Relaxed structures from a DFT study of C on P's site next to interstitial H in InP (F-43m)

They can include metastable forms, forms that only their symmetry keeps from distorting, and reference structures, such as a clean host or a free molecule. Many lattices were held, and may come from another functional. Learned potentials proposed many of the starting structures, and made any amorphous part.

A supercell with the defect (1 C, 1 H, 108 In and 107 P atoms), relaxed in r2SCAN:
217
Lattice="0 0 17.7201 0 17.7203 0 -17.7203 0 0" pbc="T T T"
In -5.881 0 0
In -8.848 2.952 0.006
In -2.976 2.955 0.044
In -5.906 5.901 0.006
In -14.768 8.871 0.005
In -8.85 8.87 0.005
In -2.95 8.872 0.012
In -11.819 11.814 0.005
In -5.887 11.833 0.012
In 0.001 11.839 -0.001
In -14.765 14.746 0.044
In -8.848 14.77 0.012
In -2.837 14.883 0.211
H -0.984 16.729 0.995
P -4.374 1.409 1.507
P -16.201 1.518 1.512
P -10.329 1.474 1.479
P -7.36 4.407 1.487
P -1.476 4.443 1.476
P -13.266 4.454 1.492
P -16.246 7.391 1.479
P -10.327 7.393 1.487
P -4.432 7.386 1.477
P -7.374 10.346 1.478
P -13.312 10.359 1.486
P -1.48 10.356 1.48
P -16.31 13.345 1.505
P -10.334 13.288 1.477
P -4.418 13.302 1.49
P -13.276 16.244 1.477
P -7.365 16.24 1.48
C -1.63 16.089 1.632
In -0.211 14.881 2.84
In -2.838 17.508 2.839
In -5.869 2.909 2.946
In -8.85 5.89 2.95
In -11.83 8.869 2.95
In -0.012 8.872 2.949
In -14.81 11.85 2.945
In -8.848 17.707 2.95
In -11.809 2.94 2.959
In -0.043 2.954 2.974
In -14.781 5.911 2.958
In -2.961 5.914 2.961
In -5.916 8.854 2.956
In -8.867 11.803 2.956
In -2.975 11.807 2.975
In -5.913 14.745 2.975
In -11.806 14.759 2.961
In -14.765 17.676 2.974
P -1.505 1.41 4.375
P -13.3 1.469 4.428
P -7.376 1.468 4.426
P -16.251 4.419 4.427
P -10.335 4.424 4.43
P -4.425 4.416 4.425
P -13.297 7.384 4.43
P -7.386 7.373 4.433
P -1.476 7.386 4.432
P -16.252 10.345 4.426
P -10.347 10.333 4.433
P -4.443 10.32 4.443
P -13.304 13.295 4.425
P -7.401 13.276 4.444
P -1.491 13.3 4.42
P -16.31 16.215 4.376
P -10.334 16.243 4.432
P -4.419 16.229 4.419
In 0.001 0.001 5.882
In -14.774 2.946 5.909
In -8.852 2.944 5.899
In -2.945 2.91 5.869
In -11.815 5.906 5.9
In -5.902 5.893 5.902
In -0.006 5.901 5.906
In -14.776 8.868 5.9
In -8.866 8.854 5.906
In -2.956 8.854 5.916
In -11.828 11.818 5.902
In -5.917 11.803 5.917
In -0.012 11.832 5.888
In -2.976 14.745 5.914
In -14.809 14.775 5.87
In -8.867 14.764 5.917
In -11.819 17.715 5.906
In -5.888 17.708 5.888
P -16.251 1.469 7.379
P -10.335 1.472 7.378
P -4.426 1.468 7.375
P -13.292 4.428 7.377
P -7.382 4.423 7.382
P -1.486 4.408 7.36
P -16.249 7.385 7.378
P -10.341 7.379 7.384
P -4.433 7.373 7.386
P -13.297 10.337 7.382
P -7.393 10.327 7.392
P -1.478 10.345 7.375
P -16.252 13.294 7.376
P -10.347 13.287 7.386
P -4.444 13.276 7.401
P -13.312 16.234 7.361
P -7.374 16.242 7.375
P -1.48 16.24 7.365
In -0.005 2.953 8.849
In -2.95 5.891 8.85
In -0.012 14.771 8.848
In -14.768 17.715 8.849
In -2.95 17.708 8.848
In -5.9 2.945 8.851
In -11.809 2.953 8.851
In -14.767 5.911 8.85
In -8.857 5.904 8.857
In -11.817 8.863 8.857
In -5.906 8.854 8.866
In -0.005 8.869 8.85
In -14.776 11.82 8.852
In -8.866 11.814 8.866
In -2.956 11.804 8.867
In -11.829 14.77 8.851
In -5.917 14.764 8.867
In -8.851 17.715 8.85
P -13.288 1.474 10.327
P -7.378 1.471 10.334
P -1.479 1.474 10.329
P -16.247 4.432 10.327
P -10.335 4.427 10.335
P -4.43 4.424 10.335
P -13.293 7.385 10.335
P -7.384 7.379 10.34
P -1.487 7.393 10.327
P -16.249 10.342 10.335
P -10.341 10.336 10.341
P -4.433 10.334 10.347
P -13.296 13.29 10.335
P -7.387 13.287 10.347
P -1.476 13.288 10.334
P -16.246 16.241 10.329
P -10.327 16.233 10.327
P -4.432 16.244 10.335
In -17.717 0.003 11.8
In -11.794 0.002 11.794
In -2.959 2.941 11.808
In -14.76 2.96 11.8
In -8.851 2.953 11.809
In -17.718 5.926 11.794
In -11.808 5.912 11.808
In -5.901 5.906 11.814
In -14.767 8.869 11.809
In -8.857 8.863 11.816
In -2.95 8.87 11.829
In -11.814 11.819 11.814
In -5.902 11.818 11.828
In -0.005 11.814 11.819
In -14.78 14.762 11.809
In -8.851 14.77 11.83
In -2.961 14.759 11.806
In -5.907 17.715 11.819
P -16.24 1.481 13.283
P -10.326 1.473 13.288
P -4.428 1.47 13.3
P -13.286 4.433 13.287
P -7.377 4.428 13.292
P -1.492 4.455 13.265
P -16.247 7.393 13.288
P -10.335 7.385 13.293
P -4.43 7.385 13.296
P -13.292 10.343 13.292
P -7.383 10.337 13.297
P -1.486 10.36 13.312
P -16.251 13.292 13.3
P -10.335 13.29 13.296
P -4.425 13.295 13.304
P -13.266 16.228 13.266
P -7.36 16.234 13.312
P -1.476 16.244 13.276
In -14.72 0.005 14.72
In -17.715 3.001 14.719
In -5.909 2.946 14.774
In -11.799 2.96 14.761
In -14.761 5.92 14.76
In -8.851 5.911 14.767
In -2.959 5.911 14.78
In -11.809 8.869 14.767
In -5.9 8.869 14.776
In -0.005 8.872 14.768
In -14.774 11.811 14.774
In -8.852 11.82 14.776
In -2.945 11.851 14.81
In -0.043 14.746 14.765
In -11.809 14.762 14.78
In -5.87 14.775 14.81
In -8.848 17.715 14.768
In -2.976 17.677 14.764
P -13.282 1.48 16.239
P -1.514 1.521 16.199
P -16.24 4.437 16.239
P -10.327 4.432 16.247
P -13.289 7.393 16.246
P -7.378 7.385 16.249
P -1.479 7.391 16.246
P -10.335 10.342 16.249
P -16.2 16.207 16.201
P -10.329 16.241 16.246
P -7.378 1.469 16.252
P -4.428 4.42 16.251
P -16.251 10.342 16.251
P -4.425 10.345 16.252
P -13.3 13.293 16.251
P -7.376 13.294 16.252
P -1.505 13.346 16.31
P -4.375 16.214 16.31
In -17.43 0.292 17.427
In -11.8 0.002 17.717
In -14.72 3 17.715
In -17.718 5.92 17.717
In -11.794 5.926 17.718
